Within RPBE, B diffusion along the Σ5 (001) twist GB in fcc Rh (remark: the same calculation in r2SCAN missed its lab check) is found to have an energy of the substitutional B above the most stable state of B there of 1.13 eV.
Within RPBE, B diffusion along the coincidence interface of Mo(110) with Si-terminated 3C-SiC(111) (6:5 supercell match, relative rotation 19.5°, with the strain (2.3% and 0.2%) applied to SiC) (remark: the same calculation in r2SCAN missed its lab check; an idealized interface) is found to have an energy of the substitutional B above the most stable state of B there of 0.60 eV.
Within DFT-r2SCAN, B diffusion in bulk hcp Ru (remark: this method missed its lab check) is found to have an energy of the substitutional B above the most stable state of B there of 1.07 eV and an energy of the interstitial B above the most stable state of B there of 0.00 eV.